First-principles data

With r²SCAN, we obtain for a thin (100)-oriented layer of potassium trifluoromanganate (thickness of about 9 Å, with substitution of the outermost F by H) a conduction band minimum below the vacuum level of 1.77 eV. With MACE-MPA-0 (machine-learned potential), we obtain for a monoclinic Ni<sub>2</sub>AuCu<sub>8</sub>(001) slab in No. 12 (11.0 Å thick layer) a surface energy per unit area of 1.90 J/m^2. With PET-OMat-S (machine-learned potential), we obtain for Ga substituting for Al in Fe2Al3Si in Fd-3m (1 in 12) a ΔE<sub>sub</sub> of 0.46 eV. With r²SCAN, we obtain for Ti<sub>Ta</sub> (site 1 of 2) in rhombohedral Ta<sub>4</sub>Nb<sub>3</sub>C<sub>7</sub> in No. 166 (8.33% Ti doping) a lattice parameter along the a axis of 3.158 Å, a c-axis lattice parameter of 54.13 Å, a doped-site bond distance d<sub>avg</sub>, averaged over the 6 nearest neighbours of 2.205 Å and a per-atom volume change ΔV/V<sub>0</sub> of -0.386 %. Calculations on Zr substituting for V in Nb7V in I4/mmm (1 in 4) with r²SCAN yield a ΔE<sub>sub</sub> of 0.23 eV. With optB88-vdW, we obtain for AgHg2I5 in P1 a calculated widest gap in the density of states around E<sub>F</sub> of 1.349 eV and a calculated HOMO-LUMO gap of 1.349 eV. Calculations on a tetragonal MgHg<sub>2</sub>Zn<sub>2</sub>Se<sub>5</sub>(100) slab in No. 119 (6.2 Å thick layer) with HISS (remark: doubtful: it includes the strain energy of another functional's geometry) yield a surface energy per unit area of 0.37 J/m^2. With HSE06, we obtain for Ge<sub>Si</sub> (site 4 of 4) in monoclinic Nb<sub>4</sub>IrPd<sub>3</sub>Si<sub>4</sub> in No. 6 (1 out of 8) a mean density of states in a window of roughly ±0.4 eV centred on E<sub>F</sub> of 0.380 states/eV per atom.